Computed values

Compound	Case	Method	Remark	Result
ZnTe (F-43m) with Sb on 6.25% of the Te sites (1.1×10²¹ cm⁻³)	periodic array of neutral dopants, at the undoped r2SCAN+rVV10 lattice, no spin-orbit coupling	HSE06 on r2SCAN geometries	not checked against measurements	Fermi level position below the valence band maximum 0.206 eV; conduction band minimum relative to the Fermi level 2.347 eV
H2O adsorbed on Rh(111) precovered with 1.3 hfac per nm²	1.57 nm² cell, hfac: hexafluoroacetylacetonate	r2SCAN+rVV10//rev-vdW-DF2	the same calculation in rev-vdW-DF2 missed its lab check on clean surfaces; the slab's lower magnetic state isn't used	energy of adsorption (negative = exothermic) -1.23 eV
c-[CH(O)CHCHCHCHCH]* + O* → c-[CCHCH(O)CHCHCH]* + OH* on W(110)	-	harmonic transition-state theory on RPBE//rev-vdW-DF2	-	lg(kf/s⁻¹) at 200 °C, site-normalised, unit coverages -2.9; lg(kf/s⁻¹) at 300 °C, site-normalised, unit coverages -0.1; lg(kf/s⁻¹) at 400 °C, site-normalised, unit coverages 1.9; common logarithm of the rate constant of the back reaction in s⁻¹ per site, at 300 °C and unit coverages 6.8
(-111) facet of monoclinic HfO2 hydroxylated to 2.3 terminal and 2.3 bridging OH sites per nm²	band of the bend of OH bonded to two Hf (the 2nd highest in wavenumber of 4 such; one mode per cell) at the reacting site after the step O-H* + SiCl4 → O-SiCl3* + HCl, 1.3 nm² surface cell	r2SCAN+rVV10	not checked against measurements; the product may have lower forms	surface-normal component of the infrared intensity per cell 0.4 km/mol